1. Sr3Ir8B6 (space group Fmmm): r2SCAN mean Bader basin volume (Sr) 15.8 Å³, mean Bader basin volume (Ir) 18.4 Å³, mean Bader basin volume (B) 7.7 Å³
2. monoclinic La2AlP3 (space group C2/c): r2SCAN gap slope with pressure -7.6 meV/GPa, calculated gap slope with log volume 0.52 eV, calculated least direct gap slope with log volume 1.40 eV, hydrostatic bulk modulus 68.9 GPa
3. tetragonal KRaUO4 (space group I4mm): r2SCAN+U calculated least direct gap 2.41 eV, calculated band gap with spin-orbit coupling 1.97 eV
4. BaScMgBi2 (space group I-4m2): r2SCAN+rVV10 electrons per atom (filled shells, Ba 5p) 6.0, band centre from the Fermi level (filled shells, Ba 5p) -14.83 eV, electrons per atom (filled shells, Sc 3d) 1.9, band centre from the Fermi level (filled shells, Sc 3d) -1.99 eV, electrons per atom (filled shells, Bi 6s) 1.8, band centre from the Fermi level (filled shells, Bi 6s) -11.43 eV